Simulation summary

At the PBE0 level, Fe2VSn [Fm-3m] shows an energy of formation of 0.05 eV per atom.